First-principles data

Crystal, System, Functional, Sn-H distance (center to ligand) [Å], Sn-N distance [Å], H-Sn-H angle [degrees], H-Sn-N angle [degrees]
gaseous SnH2(py)⁻, "doublet, anion of: dihydrido(pyridine)tin", ωB97X-D3(BJ), 1.789, 2.177, 92, 93